Calculations on N(C) (site 5 of 5) in Al4HfZrC5 (Cm) (substitution level 1/15) with rev-vdW-DF2 (remark: doubtful: it includes the strain energy of another functional's geometry) yield a substitution energy E_sub of -2.25 eV.

With PBEsol, we obtain for V(S)⁰ in Pd4S (P-421c) (periodic cell with 40 atoms) an average outward relaxation of the first-neighbor shell around the defect of -0.091 Å and a max. displacement of host atoms of 0.232 Å.

Calculations on the (11-20) face of ordered CdS0.5Se0.5 (P3m1) (film 4.2 angstroms in thickness) with HSE06@PBE yield a calculated direct band gap of 3.113 eV.

With PBEsol+D3, we obtain for AgBS2 (I-42d) an enthalpy of formation of -0.51 eV per atom.